{"compound": "the gas-phase ligand exchange Ni(CH2CHCH2)2 + Si2H6 → NiH(CH2CHCH2) + CH2CHCH2SiH2SiH3", "method": "ωB97M-V//ωB97X-D3(BJ)", "remark": "not checked against measurements; the saddle lies below the separated products", "enthalpic barrier at 298 K from infinitely separated reactants along the singlet reaction path [kJ/mol]": 63.3}